At the PBE+D3(BJ) level, HfZrSe2Te2 (Pm) (-0.8% uniaxial strain along [001]) shows a lattice parameter a of 6.370 angstrom, a b lattice parameter of 3.805 angstrom, a length of lattice vector c of 6.525 angstrom, a ρ of 7.170 g/cm3, a nearest-neighbor distance averaged over all atoms of 2.730 angstrom and a shortest Hf–X distance (X in the first shell) of 2.643 angstrom.